Simulation summary

Compound  Symmetry  System  Method  Remark  Result
BaSbO3(2-1-13) slab  R-3, No. 148  -  r²SCAN  -  E_surf 0.35 J/m2
Mg2AlB4O(0001) slab  R-3m, No. 166  -  r²SCAN  perhaps lowered by a distortion  E_surf 2.01 J/m2
RhGa8  I4/mcm, No. 140  spin-orbit: if heavy  r²SCAN  -  logarithmic average phonon frequency ω_log in r2SCAN, including any spin-orbit correction 8.5 meV; clean-limit London penetration depth (r2SCAN, with any spin-orbit correction) 59 nm; clean-limit coherence length (r2SCAN, with any SOC correction) 92 nm; relative width of the superconducting gap distribution on the Fermi surface in r2SCAN, with any spin-orbit coupling correction 36 %; λep⟨(ħω)²⟩ in r²SCAN, including any correction for spin–orbit coupling 143 meV²
Cs7Ag4  C2/m, No. 12  -  GGA-PBEsol  -  crystallographic density Dx 2.73 g/cc; energy above the convex hull of competing phases 47 meV per atom; Fermi-level density of states 0.75 per eV per atom